1. Sn-terminated Ti2SnC(0001) (211 MAX structure)–Bi(0001) interface: r2SCAN+rVV10 work of separation 0.67 J/m^2, Young contact angle θY 0 °, equilibrium interfacial distance d0 2.91 angstrom
2. I-42m Cu2ZnSiTe4(110) on Fddd Ag2SeO4(011): r2SCAN+rVV10 work of separation 0.72 J/m^2, shortest interatomic distance across the interface 1.95 angstrom, interface dipole Δ -0.52 eV
3. HfN(100)–monolayer MoSe2 interface: r2SCAN+rVV10 unrelaxed W_sep 1.260 J/m^2, monolayer–substrate separation 2.904 angstrom, contact work function 2.287 eV, sheet-induced vacuum level shift 2.022 eV
4. hexagonal V2AlC(0001)/monoclinic Sb2AsS2(20-1): r2SCAN+rVV10 with HSE06 band edges (remark: this method failed a lab check: a barrier's change between two metals on one substrate) Schottky barrier height for electrons 0.38 eV, Schottky barrier height for holes 0.23 eV